First-principles data

Formula  Space group  System  Method  Remark  Result
tetragonal Ni2Ag3F7  #139  at 16 GPa  DFT (PBEsol)  -  maximum local spin moment 1.677 μ_B
trigonal neptunium trihydride  #164  +3.6% biaxial strain in the (0001) plane, other dimensions held  r2SCAN meta-GGA  -  magnetic moment per atom 0.00 Bohr magnetons per atom
orthorhombic CH3BrClF  #62  -  r2SCAN+rVV10  -  cell volume per atom 13.9 Å3/atom
monoclinic Ga2MgSrBaSb4  #8  -  r2SCAN meta-GGA  doubtful  electronic density of states near the Fermi level (within about 0.2 eV) 0.167 states/eV per atom
tetragonal GaMgCr4  #129  on the lattice of Cr4AlGa  r2SCAN meta-GGA  doubtful  calculated E_gap 0.00 eV
cubic CuPo  #216  -  r2SCAN meta-GGA  -  theoretical density 8.201 g/cm^3; nearest-neighbor distance averaged over all atoms 2.617 Å; lattice parameter along the a axis 6.043 Å; ⟨d_NN⟩ (Cu site, 4-fold coordination) 2.617 Å
tetragonal In2Zr6N  #123  +1% uniaxial strain along [110]  r2SCAN meta-GGA  -  electronic density of states near the Fermi level (within about 0.2 eV) 0.934 states/eV per atom; energy relative to the unstrained structure 0.617 meV atom⁻¹; σ_uniaxial (tensile > 0) 1.061 GPa
GeSe2  I-42d  +2.4% biaxial strain in the (001) plane, other dimensions held  DFT (PBEsol)  -  average electron effective mass 0.65 m0
cadmium iodide  -  sheet  GLLB-SC  -  calculated minimum direct energy gap 4.079 eV
gamma-Ti3O5  C2/c  -3.6% uniaxial strain along [100]  AM05  -  electronic density of states near the Fermi level (within about 0.4 eV) 0.678 states/eV per atom
cubic beryllium telluride  #216  -0.8% biaxial strain in the (111) plane  CHGNet 0.3.0+D3(BJ) (machine-learned potential)  -  cell volume per atom 21.6 Å3/atom
tetragonal Ni3CoPtFe5  #99  +0.8% biaxial strain in the (001) plane  MGGAC  -  electronic density of states near the Fermi level (within about 0.2 eV) 0.646 states/eV per atom; spin polarization near the Fermi level -61.32 %; maximum local spin moment 3.061 μ_B